{"formula": "low quartz (SiO2)", "case": "copper–aluminum defect pair (Cu_i–Al_Si), charge +1, spin 1/2, about C1 symmetry, nucleus: O with 2 Si at 1.68 Å and 1 Cu at 1.92 Å, 1.92 Å from the atom with the most spin", "xc": "hybrid DFT (HSE06)", "principal component of A(¹⁷O) with the smallest absolute value [MHz]": -18.1, "principal component of A(¹⁷O) with the second-largest magnitude [MHz]": -18.2, "largest-magnitude principal value of the ¹⁷O hyperfine tensor [MHz]": -39.3, "core-polarization contribution to the ¹⁷O isotropic hyperfine coupling constant [MHz]": 4.56}
{"formula": "monoclinic HfO2", "sg": "P21/c", "case": "W on Hf's site, charge 0, spin 1, about C1 symmetry, nucleus: O with 2 Hf at 2.04 to 2.11 Å and 1 W at 2.06 Å, 2.06 Å from the atom with the most spin", "xc": "hybrid DFT (HSE06)", "principal component of A(¹⁷O) with the smallest absolute value [MHz]": 2.90, "principal component of A(¹⁷O) with the second-largest magnitude [MHz]": -4.10, "largest-magnitude principal value of the ¹⁷O hyperfine tensor [MHz]": 7.71, "core-polarization contribution to the ¹⁷O isotropic hyperfine coupling constant [MHz]": 2.58}